Calculated properties

1. Ba3IrZn in P21/m, 193Ir Mössbauer spectrum: r²SCAN+rVV10 QS(Ir) -2.33 mm/s, electric field gradient (EFG) V_zz at iridium nuclei -15.0 ×10²¹ V/m², Ir-site field-gradient asymmetry parameter 0.25
2. Au2SiTe3 in Imm2, 197Au Mössbauer spectrum: r²SCAN+rVV10 QS(Au) 0.48 mm/s, electric field gradient (EFG) V_zz at gold nuclei 4.41 ×10²¹ V/m², Au-site field-gradient asymmetry parameter 0.36
3. NiAu2GaO6 in C2/c, 197Au Mössbauer spectrum: r2SCAN QS(Au) 1.27 mm/s, electric field gradient (EFG) V_zz at gold nuclei 11.0 ×10²¹ V/m², Au-site field-gradient asymmetry parameter 0.76
4. Au2S in P4/nmm, 197Au Mössbauer spectrum: r²SCAN+rVV10 QS(Au) -3.49 mm/s, electric field gradient (EFG) V_zz at gold nuclei -30.4 ×10²¹ V/m², Au-site field-gradient asymmetry parameter 0.71